Zn2Fe3Ge (R-3m) (spins up-up-down) was studied in DFT (PBEsol), where its magnetic moment per atom equals 0.23 μ_B/atom.